Simulation summary

YZrGe (I4/mmm) was studied in PBEsol, where its calculated band gap equals 0.00 eV. CdCr2GeO6 (R3) (on the lattice of CdCr2SnO6) was studied in HSE06, where its calculated band gap equals 3.79 eV. AlHf3C (Cmcm) was studied in r2SCAN+SOC, where its calculated band gap equals 0.00 eV. Au2CaSe4 (I4_1/a) (at 1 GPa) was studied in BLYP (remark: doubtful: the gap is so narrow that the bands may be crossed or inverted), where its calculated band gap equals 0.04 eV. Within r2SCAN, ordered Zn0.25Cd0.5Hg0.25S (I-42m) is found to have a calculated band gap of 1.20 eV. Within PBEsol+DMFT, Pt2PdTa3 (P4/mmm) is found to have a calculated band gap of 0.00 eV. Within MN15, C9H4Cl3IO (P-1) is found to have a calculated band gap of 6.15 eV. Within LDA, a two-dimensional structure of ordered CdS0.5Se0.5 (remark: doubtful: the gap is so narrow that the bands may be crossed or inverted) is found to have a calculated band gap of 0.12 eV. CuPtBa2Sb2 (P-6m2) was studied in PBEsol, where its calculated band gap equals 0.00 eV. Within LDA, Cu6ZrY2 (P6/mmm) is found to have a calculated band gap of 0.00 eV. Within r2SCAN+SOC, TaNb2Si3Ge3 (C2) is found to have a calculated band gap of 0.00 eV. ordered Sc0.5In0.5N (R-3m) (on the lattice of YScN2) was studied in HSE06, where its calculated band gap equals 2.50 eV. AmO2 (I41/amd) was studied in HSE06 (remark: doubtful), where its calculated band gap equals 0.45 eV. Cr3AgSe8 (C2/m) was studied in PBEsol, where its calculated band gap equals 0.00 eV. Within PBEsol, ZnRhCa2O6 (C2/m) (at 2.5 GPa) is found to have a calculated band gap of 0.00 eV. Within HSE06, Ga2Np (Fd-3m) is found to have a calculated band gap of 0.00 eV. SnZn3Cu12 (P4/mmm) was studied in PBEsol, where its calculated band gap equals 0.00 eV. Within WC, Al2Ir3Nb (P4/mmm) is found to have a calculated band gap of 0.00 eV. Within PBE0, Rh2O3(II)-type Ga2O3 is found to have a calculated band gap of 5.01 eV. In the lab, Ga2O3 (β, C2/m) shows a band gap of 4.8 eV (298 K). Within r2SCANh, AlScMgTe4 (I-4) (+1% uniaxial strain along [110], other dimensions held) is found to have a calculated band gap of 2.22 eV. Mg6TiO8 (Fm-3m) was studied in PBEsol, where its calculated band gap equals 3.64 eV. Within r2SCAN, Cd5Hg2S7 (I-4m2) (on the lattice of Hg2Zn5S7) is found to have a calculated band gap of 1.13 eV. PdGeSe4 (P2/m) (+3% biaxial strain in the (100) plane) was studied in HSE06+D3(BJ), where its calculated band gap equals 0.00 eV. Cd4Sn3S3Se4 (R3m) was studied in PBEsol, where its calculated band gap equals 0.00 eV. Ni4PtFeMn4 (P4mm) (+0.8% biaxial strain in the (001) plane) was studied in HSE06, where its calculated band gap equals 0.00 eV. Al3RuTi (P3m1) was studied in PBEsol, where its calculated band gap equals 0.00 eV. In3Sc2Ce (P4/mmm) was studied in PBEsol, where its calculated band gap equals 0.00 eV. Within PBEsol+SOC, ScLuY2S6 (C2/m) is found to have a calculated band gap of 0.47 eV. Within PBE0, Pb3SnSe4 (C2/m) (at 1 GPa) is found to have a calculated band gap of 0.87 eV. Rb2K2AuBr2Cl (P2/m) (+3.6% biaxial strain in the (001) plane) was studied in revPBE0, where its calculated band gap equals 4.62 eV. Within HSE06, SnAg6SO8 (I4_1/amd) (-1% biaxial strain in the (110) plane) is found to have a calculated band gap of 0.51 eV. C18H4Cl4As4S4 (P-1) (at 2 GPa) was studied in RS-DDH, where its calculated band gap equals 1.76 eV.